DFT results

compound	symmetry	theory	density of states within about 0.4 eV of the Fermi energy [states/eV per atom]	maximum zone-centre vibrational frequency of the computational cell [1/cm]
zirconium oxide (Zr<sub>2</sub>O)	#164	r2SCAN meta-GGA	0.318	406.7